Tl$_{2}$SeI$_{4}$ (101) surface (I4/mmm), thickness t = 5.9 Å; HISS; calculated band gap 2.66 eV
Ca$_{2}$Fe$_{2}$Ge$_{2}$N (010) surface (C2/m), thickness t = 5.9 Å; r²SCAN; net magnetic moment 0.68 μB/atom
SrAu2Zn2 (I4/mmm), (100) surface, 4.2 Å film; r²SCAN (remark: doubtful: the k-mesh, or the interpolation on it, may be too coarse); work function 3.43 eV
ScTiNi (001) surface (Pnma), thickness t = 14.7 Å; vdW-DF2; calculated band gap 0.00 eV